Calculated properties

tetragonal Al₃Zr (I4/mmm), Oᵢ–V_Al pair, Al vacancy at the 4e site, D0_23 structure by LAK + defect scattering theory (remark: not checked against measurements) -> direction-averaged residual resistivity per atomic percent in the dilute limit 52.4 μΩ cm per at.%
cubic Nb₃Al (Pm3̄n), Cl at a vacancy of Nb near Nb on Al's site by LAK + defect scattering theory (remark: not checked against measurements; the lattice has imaginary phonons in one or more functionals; may not be converged with the cell's size; may depend on the cell's size) -> residual resistivity per atomic percent in the dilute limit 55.7 μΩ cm per at.%